First-principles data

formula, symmetry, theory, result
NbSe2Br2, C2/m, r2SCAN+rVV10, elastic tensor component C46 -0.4 GPa
CoRu4Ir, "Amm2, orthorhombic", DFT-r2SCAN, elastic tensor component C44 179 GPa; elastic tensor component C55 132 GPa; elastic tensor component C66 150 GPa
V5WMo6, "Immm, orthorhombic", DFT-r2SCAN, elastic tensor component C44 63.1 GPa; elastic tensor component C55 135 GPa; elastic tensor component C66 61.4 GPa
La4Y3S8, "C2/m, monoclinic", r2SCAN+rVV10, elastic tensor component C11 189 GPa; elastic tensor component C12 23.2 GPa; elastic tensor component C13 23.6 GPa; elastic tensor component C22 186 GPa; elastic tensor component C23 23.7 GPa; elastic tensor component C33 185 GPa
Sr4Rh, "Cmce, orthorhombic", r2SCAN+rVV10, elastic tensor component C44 6.4 GPa; elastic tensor component C55 11.1 GPa; elastic tensor component C66 7.9 GPa
ordered Ba0.5Sr0.5Hf0.5Zr0.5O3, "F-43m, cubic", DFT-r2SCAN, elastic tensor component C11 318 GPa; elastic tensor component C12 82.4 GPa; elastic tensor component C44 88.2 GPa
La2CoS, "Cmcm, orthorhombic", r2SCAN+rVV10, elastic tensor component C11 115 GPa; elastic tensor component C12 32.9 GPa; elastic tensor component C13 64.1 GPa; elastic tensor component C22 83.0 GPa; elastic tensor component C23 29.4 GPa; elastic tensor component C33 113 GPa
CH2HgN5, P21/c, r2SCAN+rVV10, elastic tensor component C46 4.4 GPa
Rb3Ba2NpO6, "C2/m, monoclinic", DFT-r2SCAN, elastic tensor component C11 125 GPa; elastic tensor component C12 52.3 GPa; elastic tensor component C13 26.4 GPa; elastic tensor component C22 115 GPa; elastic tensor component C23 21.4 GPa; elastic tensor component C33 88.3 GPa
Ta3VB8, "P6/mmm, hexagonal", DFT-r2SCAN, elastic tensor component C11 639 GPa; elastic tensor component C12 123 GPa; elastic tensor component C13 178 GPa; elastic tensor component C33 406 GPa; elastic tensor component C44 226 GPa
La3Ag4In2, "C2/m, monoclinic", DFT-r2SCAN, elastic tensor component C44 21.5 GPa; elastic tensor component C55 20.7 GPa; elastic tensor component C66 18.1 GPa; elastic tensor component C15 -13.9 GPa; elastic tensor component C25 -10.0 GPa; elastic tensor component C35 -11.9 GPa
Ca3Se2S, Immm, r2SCAN+rVV10, elastic tensor component C44 31.5 GPa; elastic tensor component C55 54.3 GPa; elastic tensor component C66 31.7 GPa